monoclinic HfMoAs4 (space group No. 8), (010) slab, 5.0 Å thin film | r²SCAN (remark: doubtful: it includes the strain energy of another functional's geometry) | surface energy 1.6 J/m^2
zinc-blende ZnS (space group F-43m), (110) surface, 3.8 Å film | PET-OMAD-S+D3(BJ) (machine-learned potential) | surface energy 0.7 J/m^2